{"compound": "ordered Hf0.5Zr0.5O2", "space_group": "Pc, #7", "system": "Br interstitial, ordered alloy, at the energy minimum of the migration path", "method": "r2SCAN", "remark": "a rival form or path lies close; not checked against measurements", "lowest principal elastic dipole moment at charge +1 and E_F = E_v (positive sign: defect expands the lattice) [eV]": 14.5, "median eigenvalue of P_ij for q = +1 and E_F = E_v (positive = lattice expansion) [eV]": 28.9, "maximum principal elastic dipole, charge +1, E_F − E_VBM = 0 (positive for expansion) [eV]": 32.0}
{"compound": "4H-SiC", "system": "pair made of a C vacancy and F at the C position, most favourable atomic arrangement for each defect charge", "method": "HSE06", "remark": "not checked against measurements", "lowest principal elastic dipole moment at charge +1 and E_F = E_v (positive sign: defect expands the lattice) [eV]": -18.0, "median eigenvalue of P_ij for q = +1 and E_F = E_v (positive = lattice expansion) [eV]": 6.8, "maximum principal elastic dipole, charge +1, E_F − E_VBM = 0 (positive for expansion) [eV]": 23.0}
{"compound": "diamond (C)", "system": "pair made of the vacancy and a B substitutional, most favourable atomic arrangement for each defect charge", "method": "HSE06", "lowest principal elastic dipole moment at charge +1 and E_F = E_v (positive sign: defect expands the lattice) [eV]": 0.3, "median eigenvalue of P_ij for q = +1 and E_F = E_v (positive = lattice expansion) [eV]": 6.6, "maximum principal elastic dipole, charge +1, E_F − E_VBM = 0 (positive for expansion) [eV]": 6.6}
{"compound": "diamond cubic Si", "space_group": "Fd-3m", "system": "Sc on Si's site, in its lowest form at each charge", "method": "r2SCAN", "lowest principal elastic dipole moment at charge +1 and E_F = E_v (positive sign: defect expands the lattice) [eV]": -10.3, "median eigenvalue of P_ij for q = +1 and E_F = E_v (positive = lattice expansion) [eV]": 9.8, "maximum principal elastic dipole, charge +1, E_F − E_VBM = 0 (positive for expansion) [eV]": 9.8}
{"compound": "HfO2", "space_group": "Pca21", "system": "interstitial K, in the lowest form on its migration path", "method": "r2SCAN", "remark": "a rival form or path lies close; not checked against measurements", "lowest principal elastic dipole moment at charge +1 and E_F = E_v (positive sign: defect expands the lattice) [eV]": 16.1, "median eigenvalue of P_ij for q = +1 and E_F = E_v (positive = lattice expansion) [eV]": 26.3, "maximum principal elastic dipole, charge +1, E_F − E_VBM = 0 (positive for expansion) [eV]": 34.5}
{"compound": "α-Al2O3", "space_group": "R-3c", "system": "C on O's site next to a vacancy of O, in the lowest form on its migration path", "method": "r2SCAN", "remark": "a rival form or path lies close; not checked against measurements", "minimum principal component of the elastic dipole tensor for q = 0 (positive = expansive) [eV]": 1.9, "intermediate eigenvalue of the elastic dipole tensor in charge state 0 (positive for lattice expansion) [eV]": 18.0, "maximum eigenvalue of the elastic dipole tensor P_ij for q = 0 (positive = expansive) [eV]": 18.4}
{"compound": "monoclinic Ga2O3", "system": "O self-interstitial, most favourable atomic arrangement for each defect charge", "method": "r2SCAN", "remark": "not checked against measurements", "lowest principal elastic dipole moment at charge -2 and E_F = E_v (positive sign: defect expands the lattice) [eV]": -1.8, "median eigenvalue of P_ij for q = -2 and E_F = E_v (positive = lattice expansion) [eV]": 16.9, "maximum principal elastic dipole, charge -2, E_F − E_VBM = 0 (positive for expansion) [eV]": 23.7}
{"compound": "bixbyite In2O3", "system": "pair made of an O self-interstitial and Ti at the In position, most favourable atomic arrangement for each defect charge", "method": "HSE06", "remark": "the supercell may bias an open shell's anisotropy; not checked against measurements", "lowest principal elastic dipole moment at charge +2 and E_F = E_v (positive sign: defect expands the lattice) [eV]": 1.2, "median eigenvalue of P_ij for q = +2 and E_F = E_v (positive = lattice expansion) [eV]": 2.7, "maximum principal elastic dipole, charge +2, E_F − E_VBM = 0 (positive for expansion) [eV]": 6.8}